Computed values

Zr₃HfSe₈ (P3̄m1, no. 164), +1.6% (0001) biaxial strain, out-of-plane dimension fixed by PET-OMat-S+D3(BJ) (machine-learned potential) -> strain energy 5.352 meV per atom, ⟨σ∥⟩ (tension positive) 2.107 GPa
Al₂Sc₄GaN₇ (I4mm, no. 107), +1.5% (110) biaxial strain by PET-MAD-S 1.6+D3(BJ) (machine-learned potential) -> strain energy 6.290 meV per atom, ⟨σ∥⟩ (tension positive) 6.390 GPa
Ga₃As₂Sb (P3m1, no. 156), [112̄0]–[11̄00] shear strain: +6.75% by SevenNet-0+D3(BJ) (machine-learned potential) -> strain energy 7.624 meV per atom, shearing stress 1.465 GPa
SnSb₂Se₂Te₂, free-standing 2D crystal, uniaxially strained by +3.2% along a shortest lattice vector by r²SCAN -> strain energy 5.273 meV per atom, uniaxial stress (tension positive) 2.445 N/m
In₂TeS (Fmmm, no. 69), +1% (001) biaxial strain by MACE-MPA-0 (machine-learned potential) -> strain energy 0.982 meV per atom, ⟨σ∥⟩ (tension positive) 0.498 GPa
Si₂CGe (Pmn2₁, no. 31), -2.25% (001) biaxial strain, out-of-plane dimension fixed by PET-OMAD-S (machine-learned potential) -> strain energy 13.86 meV per atom, ⟨σ∥⟩ (tension positive) -7.057 GPa
Sn₅PbCa₂ (Pmmm, no. 47), [100]–[001] shear strain: +4.5% by PET-MAD-S 1.6 (machine-learned potential) -> strain energy 2.837 meV per atom, shearing stress 0.734 GPa
GaInN₂ (P3m1, no. 156), +3% (112̄0) biaxial strain by PET-OMAD-S (machine-learned potential) -> strain energy 20.77 meV per atom, ⟨σ∥⟩ (tension positive) 8.160 GPa
Ni₃Co₃Fe₂ (P4̄m2, no. 115), -3% (001) biaxial strain by PET-OMat-S (machine-learned potential) -> strain energy 13.02 meV per atom, ⟨σ∥⟩ (tension positive) -6.699 GPa
tetragonal MoSrO₄, [001]–[110] shear strain: +1.5% by MACE-MPA-0 (machine-learned potential) -> strain energy 0.319 meV per atom, shearing stress 0.442 GPa
WSnO₅ (Pm, no. 6), +1.6% (001) biaxial strain, out-of-plane dimension fixed by GGA-PBEsol (remark: doubtful) -> strain energy 8.483 meV per atom
wurtzite LiCl, +0.8% [0001] uniaxial strain by GGA-PBE -> strain energy 0.089 meV per atom, axial stress under uniaxial loading (tensile positive) 0.226 GPa
Ru3PtPdNi (Pmm2), +1% biaxial strain in the (001) plane by CHGNet 0.3.0 (machine-learned potential) -> strain energy 2.514 meV per atom, ⟨σ∥⟩ (tension positive) 2.891 GPa
Ga₃ScO₆ (R3, no. 146), +0.75% [112̄0] uniaxial strain by GFN1-xTB (tight binding) -> strain energy 0.236 meV per atom, axial stress under uniaxial loading (tensile positive) 1.073 GPa
ScInAl2N4 (I-4), -3% biaxial strain in the (001) plane by GGA-PBEsol -> strain energy 13.46 meV per atom, ⟨σ∥⟩ (tension positive) -5.963 GPa
MoWS₄, free-standing 2D crystal, in-plane uniaxial ε = +1.5%, ⊥ shortest lattice translation by CHGNet 0.3.0 (machine-learned potential) -> strain energy 1.022 meV per atom, uniaxial stress (tension positive) 0.702 N/m
Pt₂PdTe₃ (Cmc2₁, no. 36), -2% (001) biaxial strain by GGA-PBE (remark: doubtful) -> strain energy 9.147 meV per atom
YScSi2O7 (C2), +3.6% biaxial strain in the (001) plane by r²SCAN -> strain energy 21.80 meV per atom, ⟨σ∥⟩ (tension positive) 7.800 GPa
AlZr₂Ti (R3̄m, no. 166), ε = +1.6% along [112̄0], all other strain components zero by EAM (force field) -> strain energy 2.626 meV per atom, axial stress under uniaxial loading (tensile positive) 2.542 GPa
In₂SeS (P6̄m2, no. 187), +0.75% (0001) biaxial strain by PET-OMat-S+D3(BJ) (machine-learned potential) -> strain energy 0.836 meV per atom, ⟨σ∥⟩ (tension positive) 0.619 GPa
Ta₃N₅ (Imm2, no. 44), +3% (001) biaxial strain, out-of-plane dimension fixed by PET-OMAD-S+D3(BJ) (machine-learned potential) -> strain energy 35.78 meV per atom, ⟨σ∥⟩ (tension positive) 15.79 GPa
GaInTeSe (Ima2, no. 46), ε = +2% along [100], all other strain components zero by MACE-MPA-0 (machine-learned potential) -> strain energy 2.262 meV per atom, axial stress under uniaxial loading (tensile positive) 1.211 GPa
AuPd (R3̄m, no. 166), -0.5% (0001) biaxial strain by EAM (force field) -> strain energy 0.563 meV per atom, ⟨σ∥⟩ (tension positive) -1.154 GPa
PbSi₃C₂Ge₂ (Pm, no. 6), +1% [001] uniaxial strain by SevenNet-0 (machine-learned potential) -> strain energy 0.464 meV per atom, axial stress under uniaxial loading (tensile positive) 0.871 GPa